Compound & Symmetry & Case & Method & Remark & Result \\
\hline
ordered Mg0.25Zn0.75S & I-42m & antisite zinc on the sulfur sublattice & r²SCAN with HSE06 band edges & - & (2+/+) CTL above the VBM 1.89 eV; (2+/+) CTL below the CBM 1.73 eV; (+/0) CTL above the VBM 2.10 eV; donor ionization energy (+/0) 1.51 eV; acceptor ionization energy (0/-) 3.07 eV; (0/-) CTL below the CBM 0.55 eV \\
beta-gallium(III) oxide & - & oxygen-site carbon complexed with gallium-site calcium & HSE06 & the host may rearrange around C_O–Ca_Ga(+3); C_O–Ca_Ga(+3) may not be converged & pairing energy (isolated defects minus complex) for Fermi energy at mid-gap 1.39 eV \\
Cu2In2O5 & Pna21 & (001) surface, ending in O over In, from the bulk band edges & HSE06 & - & electron affinity χ 4.14 eV \\
MgZnSeS & R3m & sulfur-site nitrogen, optimal growth conditions for forming the defect & r²SCAN with HSE06 band edges & further charges may be stable & formation energy for EF in the middle of the band gap 1.34 eV \\